First-principles data

zb-ZnS(110), bare, etch step *SH + *SH → *S + H2S(g) (H2S forming from SH and a neighbouring SH; once the site has reacted with 2 HBr), surface unit cell of 1.22 nm² by transition-state theory on HSE06-D3(BJ)//r2SCAN+rVV10 (remark: not checked against measurements; the initial surface may have a lower form) -> log10 of the barrier-crossing rate constant in s⁻¹ at 25 °C -6.7, log10 of the barrier-crossing rate constant in s⁻¹ at 250 °C 1.9, log10 of the barrier-crossing rate constant in s⁻¹ at 600 °C 6.4
monoclinic Ga₂O₃, (N_O + Va_Ga) complex, mean bond lengths 1.84 Å to the 4 O neighbours of the Ga site and 1.87 Å to the 3 Ga neighbours of the O site, net magnetization 2 μB at charge 0 and 1 μB at charge -1 by DD-r2SCAN + one-dimensional multiphonon theory with HSE06 coupling (remark: one charge is never the lowest (negative U); the host also self-traps holes; from an extrapolated curve; other routes probably dominate; such values missed their lab check badly, and real capture can be far faster) -> σ_p (direct multiphonon, 300 K, q = -1) 5e-22 cm²